{"formula": "Sr3GeI2", "sg": "#12", "xc": "DFT (r2SCAN)", "ΔE_f [eV per atom]": -1.36}
{"formula": "Ni2Pt6Si8H", "sg": "#1", "case": "no spin", "xc": "DFT (r2SCAN)", "ΔE_f [eV per atom]": -0.53}
{"formula": "La4O4TeS", "sg": "#164", "xc": "hybrid DFT (HSE06)", "ΔE_f [eV per atom]": -3.20}
{"formula": "Hf2TaO2N3", "sg": "#63", "xc": "hybrid DFT (HSE06)", "ΔE_f [eV per atom]": -2.27}
{"formula": "Bi3Ge3O11", "sg": "#201", "xc": "DFT (r2SCAN)", "ΔE_f [eV per atom]": -1.53}
{"formula": "LiSbSeS", "sg": "#62", "xc": "r2SCAN+rVV10", "ΔE_f [eV per atom]": -0.76}
{"formula": "Tl2CdZnF6", "sg": "#13", "xc": "r2SCAN+rVV10", "ΔE_f [eV per atom]": -2.26}
{"formula": "LuFeB2", "sg": "Pnma", "xc": "DFT (r2SCAN)", "ΔE_f [eV per atom]": -0.50}
{"formula": "BaSiBO4F", "sg": "Cc", "xc": "DFT (r2SCAN)", "ΔE_f [eV per atom]": -3.18}
{"formula": "NiHf11O24", "sg": "#3", "xc": "DFT (r2SCAN)", "ΔE_f [eV per atom]": -3.50}
{"formula": "Ni9SiTe2", "sg": "#99", "xc": "DFT (r2SCAN)", "ΔE_f [eV per atom]": -0.19}
{"formula": "Ba12MoZnSn3P11", "sg": "P1", "xc": "r2SCAN+rVV10", "ΔE_f [eV per atom]": -0.95}
{"formula": "Li2H3IO6", "sg": "#11", "xc": "r2SCAN+rVV10", "ΔE_f [eV per atom]": -1.16}
{"formula": "Ti13Ni6Pt12N6", "sg": "#221", "xc": "DFT (r2SCAN)", "ΔE_f [eV per atom]": -1.05}
{"formula": "Ba4Pb2Ga3Ta3O18", "sg": "#44", "xc": "DFT (r2SCAN)", "ΔE_f [eV per atom]": -2.71}
{"formula": "Tl2Mg3Te4", "sg": "#164", "xc": "r2SCAN+rVV10", "ΔE_f [eV per atom]": -0.75}
{"formula": "CsTa16C8P4S8", "sg": "#187", "xc": "DFT (r2SCAN)", "ΔE_f [eV per atom]": -1.02}
{"formula": "Ba2Au2Bi", "sg": "#71", "xc": "r2SCAN+rVV10", "ΔE_f [eV per atom]": -0.87}
{"formula": "Li2LaAlO4", "sg": "#121", "xc": "hybrid DFT (HSE06)", "ΔE_f [eV per atom]": -2.86}
{"formula": "Ti4Al2Bi", "sg": "#123", "xc": "DFT (r2SCAN)", "ΔE_f [eV per atom]": -0.34}
{"formula": "CaMnB2O6", "sg": "#15", "xc": "DFT (r2SCAN)", "ΔE_f [eV per atom]": -2.58}
{"formula": "AgVMoS4", "sg": "#51", "xc": "r2SCAN+rVV10", "ΔE_f [eV per atom]": -0.86}
{"formula": "Y2Sn2Se5", "sg": "#164", "xc": "r2SCAN+rVV10", "ΔE_f [eV per atom]": -1.34}
{"formula": "Li2GeSe3", "sg": "#36", "xc": "r2SCAN+rVV10", "ΔE_f [eV per atom]": -0.87}
{"formula": "SrHf2N3", "sg": "#12", "xc": "DFT (r2SCAN)", "ΔE_f [eV per atom]": -1.62}
{"formula": "Mg3Sc6Hf2Te16", "sg": "#164", "xc": "r2SCAN+rVV10", "ΔE_f [eV per atom]": -1.22}
{"formula": "Hf2N2Te", "sg": "#164", "xc": "r2SCAN+rVV10", "ΔE_f [eV per atom]": -1.70}
{"formula": "Sc10C4O7", "sg": "#2", "xc": "DFT (r2SCAN)", "ΔE_f [eV per atom]": -2.52}
{"formula": "InAsO4", "sg": "Pbcn", "xc": "r2SCAN+rVV10", "ΔE_f [eV per atom]": -1.67, "observed": "InAsO4 (phase not stated): formation enthalpy -233.8 kcal/mol (298 K)"}
{"formula": "B3AsO6", "sg": "P212121", "xc": "r2SCAN+rVV10", "ΔE_f [eV per atom]": -2.21}
{"formula": "GaAlTe2", "sg": "#186", "xc": "r2SCAN+rVV10", "ΔE_f [eV per atom]": -0.44}
{"formula": "NaBe4NbO7", "sg": "#186", "xc": "DFT (r2SCAN)", "ΔE_f [eV per atom]": -2.87}